DFT results

Calculations on a (100)-oriented surface of tetragonal BaCdAsF (P4/nmm) (8.8 Å film) with DFT (r2SCAN) (remark: doubtful) yield a shortest distance between two atoms of 2.522 Å.
Calculations on an atomically thin sheet of PtSe$_2$ (platinum diselenide) with DFT-PBE yield a lattice constant a of 3.747 Å and a height between the outermost atoms of 2.617 Å.
Calculations on a (010)-oriented surface of orthorhombic TiNbB$_2$ (Amm2) (8.2 Å film) with r2SCAN+rVV10+SOC (remark: doubtful: it includes the strain energy of another functional's geometry) yield a surface energy of 4.0 J/m².
With r2SCAN0, we obtain for a bismuth dopant on a selenium site (Bi$_{\mathrm{Se}}$) in trigonal CdBeSeTe (P3m1) (1 in 9) a calculated gap between filled and empty levels of 1.272 eV and a largest spin moment on one atom of 0.426 μB.
With DFT (r2SCAN), we obtain for a zinc dopant on a magnesium site (Zn$_{\mathrm{Mg}}$) (next to 1 S and 3 Te) in trigonal Mg$_3$S$_2$Te (P3m1) (1 in 12) a substitution energy of 0.9 eV.
Calculations on a (110)-oriented surface of NaCl-type magnesium selenide (7.8 Å film) with hybrid DFT (HSE06) yield an electron affinity of 3.5 eV.
Calculations on a (11-20)-oriented surface of alpha-silver gallium oxide (R-3m) (9.0 Å film) with PBEsol+D3 (remark: doubtful: it includes the strain energy of another functional's geometry) yield a surface energy of 1.5 J/m².
Calculations on a (010)-oriented surface of orthorhombic HfSnO$_4$ (Cmmm) (3.5 Å film) with DFT-PBEsol yield a work function of 5.7 eV.